Q: What does r²SCAN give for an In atom (bonded to 5 O; 2.97 Å from the defect) at an O vacancy holding two H (charge 0; as two H on metals; the missing O was bonded to 2 Ga and 1 Zn; nearest metals Ga at 1.9 Å, Zn at 1.9 Å, Ga at 2.2 Å, Ga at 2.8 Å and In at 3.6 Å) in amorphous mixed oxide of indium, gallium and zinc in the atomic proportions 2:1:1 (remark: such values missed their lab check, which had only other elements; a learned potential made the glass; includes a lasting rearrangement of the glass)?
A: The nuclear quadrupole interaction constant C_Q(¹¹⁵In) is 188 MHz and the electric field gradient asymmetry parameter is 0.42.

Q: What does HSE06 on r²SCAN geometries give for an In atom (bonded to 5 O; 2.51 Å from the defect) at interstitial H (charge +1; as a hydroxyl; nearest metals In at 2.4 Å, In at 2.5 Å, In at 2.6 Å, In at 2.8 Å and In at 3.3 Å) in amorphous ternary oxide containing indium and zinc in a mole ratio of 5 to 1 (remark: such values missed their lab check, which had only other elements; a learned potential made the glass)?
A: The nuclear quadrupole interaction constant C_Q(¹¹⁵In) is 144 MHz.

Q: What does HSE06 on r²SCAN geometries give for an In atom (bonded to 5 O; 3.94 Å from the defect) at an O vacancy holding one H (charge -1; as H on metal; the missing O was bonded to 3 In; nearest metals Ga at 1.6 Å, In at 2.1 Å, In at 2.1 Å, In at 2.2 Å and In at 3.9 Å) in amorphous mixed oxide of indium, gallium and zinc in the atomic proportions 10:1:1 (remark: such values missed their lab check, which had only other elements; a learned potential made the glass; it may ionize in a larger cell; metals trap two of the electrons, and in HSE06 such forms are almost never as stable as charge +1)?
A: The nuclear quadrupole interaction constant C_Q(¹¹⁵In) is -166 MHz.

Task: estimate the r²SCAN with semicore states result for an In atom (bonded to 5 O at 2.04 to 2.20 Å) in amorphous mixed oxide of indium, gallium and zinc in the atomic proportions 5:1:6 (defect-free, melt-quenched sample 4) (remark: such values missed their lab check, which had only other elements; a learned potential made the glass).
Answer: nuclear quadrupole interaction constant C_Q(¹¹⁵In) 162 MHz

Task: estimate the HSE06 on r²SCAN geometries result for an In atom (bonded to 4 O; 3.06 Å from the defect) at interstitial H (charge -1; as a hydroxyl; nearest metals In at 2.6 Å, In at 2.7 Å, In at 3.0 Å, In at 3.0 Å and In at 3.1 Å) in amorphous mixed oxide of indium, gallium and zinc in the atomic proportions 3:1:2 (remark: such values missed their lab check, which had only other elements; a learned potential made the glass; the structure isn't a minimum in HSE06; it may ionize in a larger cell; metals trap two of the electrons, and in HSE06 such forms are almost never as stable as charge +1; includes a lasting rearrangement of the glass).
Answer: nuclear quadrupole interaction constant C_Q(¹¹⁵In) -504 MHz

Q: What does LAK on r²SCAN geometries give for an In atom (bonded to 5 O at 2.10 to 2.26 Å) in amorphous In-Ga-Zn oxide (In:Ga:Zn = 1:1:4) (defect-free, quenched sample 4) (remark: such values missed their lab check, which had only other elements; a learned potential made the glass)?
A: The nuclear quadrupole interaction constant C_Q(¹¹⁵In) is -175 MHz.

Q: What does LAK on r²SCAN geometries give for an In atom (bonded to 6 O; to 5 O without the defect; 3.15 Å from the defect) at interstitial H (charge +1; as a hydroxyl; nearest metals Zn at 2.3 Å, Zn at 2.3 Å, Zn at 2.6 Å, Zn at 2.6 Å and In at 2.8 Å) in InGaZnO₄ with an amorphous structure (remark: such values missed their lab check, which had only other elements; a learned potential made the glass)?
A: The nuclear quadrupole interaction constant C_Q(¹¹⁵In) is -239 MHz.

Q: What does LAK on r²SCAN geometries give for an In atom (bonded to 6 O; to 5 O without the defect; 2.66 Å from the defect) at interstitial H (charge -1; as a hydroxyl; nearest metals Zn at 2.6 Å, In at 2.7 Å, In at 2.8 Å, In at 3.0 Å and Ga at 3.2 Å) in amorphous mixed oxide of indium, gallium and zinc in the atomic proportions 2:2:1 (remark: such values missed their lab check, which had only other elements; a learned potential made the glass; metals trap two of the electrons, and in HSE06 such forms are almost never as stable as charge +1; includes a lasting rearrangement of the glass)?
A: The nuclear quadrupole interaction constant C_Q(¹¹⁵In) is -158 MHz.

Q: What does r²SCAN with semicore states give for an In atom (bonded to 5 O at 2.08 to 2.24 Å) in amorphous mixed oxide of indium, gallium and zinc in the atomic proportions 4:2:3 (defect-free, melt-quenched sample 3) (remark: such values missed their lab check, which had only other elements; a learned potential made the glass)?
A: The nuclear quadrupole interaction constant C_Q(¹¹⁵In) is 352 MHz.

Task: estimate the LAK on r²SCAN geometries result for an In atom (bonded to 5 O; to 6 O without the defect; 2.61 Å from the defect) at an O vacancy holding one H (charge -1; as H on metal; the missing O was bonded to 4 In; nearest metals In at 2.1 Å, In at 2.3 Å, In at 2.3 Å, In at 2.6 Å and Ga at 3.1 Å) in amorphous ternary oxide containing indium and gallium in a mole ratio of 1 to 1 (remark: such values missed their lab check, which had only other elements; a learned potential made the glass; it may ionize in a larger cell; metals trap two of the electrons, and in HSE06 such forms are almost never as stable as charge +1).
Answer: nuclear quadrupole interaction constant C_Q(¹¹⁵In) -332 MHz

Task: estimate the r²SCAN result for an In atom (bonded to 5 O; 3.88 Å from the defect) at an O vacancy holding one H (charge +1; as H on metal; the missing O was bonded to 4 Ga; nearest metals Ga at 1.8 Å, Ga at 2.0 Å, Ga at 2.2 Å, Ga at 2.2 Å and Ga at 3.3 Å) in amorphous ternary oxide containing indium and gallium in a mole ratio of 1 to 2 (remark: such values missed their lab check, which had only other elements; a learned potential made the glass).
Answer: nuclear quadrupole interaction constant C_Q(¹¹⁵In) -245 MHz and electric field gradient asymmetry parameter 0.38

Task: estimate the HSE06 on r²SCAN geometries result for an In atom (bonded to 6 O; 3.89 Å from the defect) at an O vacancy holding one H (charge -1; as H on metal; the missing O was bonded to 2 In and 1 Ga; nearest metals In at 1.8 Å, In at 2.2 Å, Ga at 2.9 Å, Ga at 3.2 Å and Ga at 3.2 Å) in amorphous In-Ga oxide (In:Ga = 2:1) (remark: such values missed their lab check, which had only other elements; a learned potential made the glass; it may ionize in a larger cell; metals trap two of the electrons, and in HSE06 such forms are almost never as stable as charge +1; the sign means little, as η is near 1).
Answer: nuclear quadrupole interaction constant C_Q(¹¹⁵In) 48 MHz